First-principles data

Formula  Space group  Functional  Mean electron effective mass [electron masses]
Y4Te3Se2S2  C2  DFT (LDA)  0.34
tetragonal In$_2$AlNP$_2$  I$\bar{4}$m2, no. 119  HISS  0.17
rhombohedral ordered Mg$_{0.8}$Cd$_{0.2}$S  R3m, no. 160  DFT (LDA)  0.21
tetragonal AlGaS$_5$  I$\bar{4}$, no. 82  DFT (r2SCAN)  0.68
tetragonal K$_2$CdSiSe$_4$  I$\bar{4}$2m, no. 121  BEEF-vdW  0.26
Mg3BiI3  Pm  DFT (LDA)  0.19
LiGaS2  I-42d  DFT (LDA)  0.33
cubic Ba$_4$Te$_3$O  Pm$\bar{3}$m, no. 221  hybrid DFT (HSE06)  0.38